Calculations on Eu2SiN2O2 (P-3m1, #164) with SevenNet-0 (machine-learned potential) yield a lowest optical phonon at the zone centre (negative if imaginary) of 71.34 cm⁻¹.

With PET-OMat-S (machine-learned potential), we obtain for Sn3Si4C3 (R3m) a lowest optical phonon at the zone centre (negative if imaginary) of 52.48 cm⁻¹.

Calculations on ZrNb2AlC2 (P63/mmc) with PET-OMAD-S (machine-learned potential) yield a lowest optical phonon at the zone centre (negative if imaginary) of 63.05 cm⁻¹.

With MACE-MPA-0 (machine-learned potential), we obtain for BaGe7P12 (R-3, #148) a lowest optical phonon at the zone centre (negative if imaginary) of 53.06 cm⁻¹.

Calculations on Sc3Ir2Mg3 (P-62m, #189) with PBEsol yield a lowest optical phonon at the zone centre (negative if imaginary) of 80.07 cm⁻¹.

Calculations on Au2PSe (R-3m) with PET-MAD-S 1.6 (machine-learned potential) yield a lowest optical phonon at the zone centre (negative if imaginary) of -115.5 cm⁻¹.

With PET-OMAD-S (machine-learned potential), we obtain for ordered Sn1.5Ge3.5C (Cm, #8) (remark: doubtful: it relaxed to a cell whose proportions differ from the given one's by over 8%) a lowest optical phonon at the zone centre (negative if imaginary) of 18.90 cm⁻¹.

With AM05, we obtain for CsClF6 (R-3m, #166) a lowest optical phonon at the zone centre (negative if imaginary) of 52.02 cm⁻¹.

Calculations on ordered Mg0.5Zn0.5S0.5Se0.5 (R3m, #160) with PET-MAD-S 1.6 (machine-learned potential) yield a lowest optical phonon at the zone centre (negative if imaginary) of 75.34 cm⁻¹.

With MACE-MPA-0 (machine-learned potential), we obtain for VPd6Au2 (C2/m, #12) a lowest optical phonon at the zone centre (negative if imaginary) of 62.16 cm⁻¹.

With PET-OMat-S (machine-learned potential), we obtain for MnNbO3 (R-3) a lowest optical phonon at the zone centre (negative if imaginary) of -222.4 cm⁻¹.

With PET-OMat-S (machine-learned potential), we obtain for Pb2ZnS3 (Immm, #71) a lowest optical phonon at the zone centre (negative if imaginary) of -126.2 cm⁻¹.